DFT results

In4AlN5 (space group I-4m2, #119) by GW (G0W0@r2SCAN) → calculated E_g 0.6 eV